Simulation summary

r2SCAN+D3(BJ) gives a two-dimensional crystal of zirconium tin telluride ZrSnTe$_4$ (biaxial strain ε$_∥$ = -0.8%) an electronic DOS in a window of about ±0.2 eV centered on the Fermi energy of 0.247 states/eV per atom, a strain energy per atom of 1.030 meV/atom and an avg. in-plane σ$_{2D}$ (tension > 0) of -0.497 N/m. PBE+SOC predicts that Hf4ZrC2N3 [Imm2] (-1% biaxial strain in the (001) plane) has an electronic DOS in a window of about ±0.2 eV centered on the Fermi energy of 0.267 states/eV per atom. DFT (PBE) predicts that NbRu$_2$Co intermetallic [#123] has an electronic DOS in a window of about ±0.2 eV centered on the Fermi energy of 1.149 states/eV per atom and a mean Fermi velocity ⟨v$_F$⟩ of 3.877 10⁵ m/s. WC predicts that the sodium silver oxide NaAgO [#123] (remark: doubtful) has an electronic DOS in a window of about ±0.2 eV centered on the Fermi energy of 0.114 states/eV per atom.